DFT results

DFT-r2SCAN gives the (01-1) face of triclinic TlAg<sub>23</sub>S<sub>8</sub>F<sub>8</sub> (P1) (remark: perhaps lowered by a distortion) a specific surface energy of 0.31 J/m2.
DFT-r2SCAN gives the (211) face of orthorhombic ZrTiMo intermetallic (Imma) a specific surface energy of 2.14 J/m2.
r2SCAN+rVV10 predicts that the (100) face of cubic antiperovskite Ba<sub>3</sub>SnO has a specific surface energy of 0.77 J/m2.
DFT-r2SCAN predicts that the (301) surface of Ru2WSi (I4/mmm) (remark: perhaps lowered by a distortion) has a specific surface energy of 1.48 J/m2.
r2SCAN+U+rVV10 predicts that the (010) face of monoclinic zirconium vanadium oxide ZrVO<sub>4</sub> (P2/c) has a specific surface energy of 1.15 J/m2.
DFT-r2SCAN gives the (0001) face of rhombohedral GeTe (remark: may be polar) a specific surface energy of 0.25 J/m2.
DFT-r2SCAN gives the (111) face of orthorhombic Ta<sub>2</sub>Nb intermetallic (Fmmm) a specific surface energy of 2.71 J/m2.
r2SCAN+rVV10 predicts that the (0001) face of trigonal Cs<sub>3</sub>Bi<sub>2</sub>I<sub>6</sub>Br<sub>3</sub> (P-3m1) has a specific surface energy of 0.11 J/m2.
DFT-r2SCAN predicts that the (001) face of orthorhombic silver cadmium vanadium oxide AgCdVO<sub>4</sub> (Pnma) has a specific surface energy of 0.71 J/m2.
DFT-r2SCAN gives the (11-24) face of hexagonal TiPtAl intermetallic (P6<sub>3</sub>/mmc) a specific surface energy of 1.79 J/m2.
DFT-r2SCAN gives the (12-32) surface of Hf2NiAl3 (R-3m) (no spin) a specific surface energy of 2.14 J/m2.
r2SCAN+U predicts that the (10-1) surface of Magnéli phase V5O9 (P-1) has a specific surface energy of 1.01 J/m2.